{"compound": "amorphous InGaZnO4", "system": "Zn atom (bonded to 5 O; 3.88 Å from the defect) at an O vacancy holding two H (charge +2; as one H on metal and a hydroxyl; the missing O was bonded to 2 In and 1 Ga; nearest metals Ga at 1.8 Å, In at 2.1 Å, In at 3.0 Å, Ga at 3.7 Å and Ga at 3.7 Å)", "method": "DFT-r2SCAN", "remark": "such values missed their lab check; a learned potential made the glass", "⁶⁷Zn NMR quadrupolar coupling parameter C_Q [MHz]": 14.9, "electric field gradient asymmetry parameter": 0.51}